Computed values

Task: estimate the DFT (LDA) result for neutral B on the P site (B(P)) (site 6 of 6) in Al3B2InP6 (space group #1) (24-atom simulation cell, with respect to the elemental phases) (remark: doubtful: it includes the strain energy of another functional's geometry).
Answer: defect formation energy 2.28 eV

Q: What does DFT-PBEsol give for Au2O8SSe (space group #81)?
A: The calculated bandgap energy is 0.00 eV.

Task: estimate the DFT-r2SCAN result for C4Hf2MoN4Zr5 (space group #42) (near configuration) (remark: doubtful: the reference from which the result counts may be unsound).
Answer: pairwise interaction energy ΔE_int (positive = repulsive) 0.527 eV

Task: estimate the DFT-r2SCAN result for the (100) surface plane of Au3Pd2Sn2 (space group #12) (film 4.6 angstroms in thickness).
Answer: surface energy 1.04 J/m²